DFT results

Compound; System; Method; Remark; Bond length d(Zn-F) [Å]; Shortest Zn–O bond length [Å]; Length of the longest zinc–oxygen bond [Å]
ZnO(101̄0) (wurtzite), fluorinated, 11.9 F per square nanometre; "surface Zn atom (bonded to 2 F and 3 O; 1.3 Å below the adsorbate-free surface's top heavy atom) beside reacted XeF2 (split into FXe (on O) and F (on Zn)), areal coverage of 0.75 per square nanometer"; r²SCAN+rVV10; "the surface is metastable, as it has a lower form; other products may be lower"; 1.96; 2.11; 2.25